{"compound": "amorphous In-Zn oxide (In:Zn = 1:3)", "system": "Zn atom (bonded to 5 O; to 4 O without the defect; 2.54 Å from the defect) at interstitial H (charge +1; as a hydroxyl; nearest metals Zn at 2.5 Å, Zn at 2.5 Å, Zn at 2.6 Å, Zn at 2.6 Å and Zn at 2.6 Å)", "method": "HSE06 on r2SCAN geometries", "remark": "such values missed their lab check; a learned potential made the glass; includes a lasting rearrangement of the glass", "quadrupole coupling C_Q of ⁶⁷Zn [MHz]": 11.9}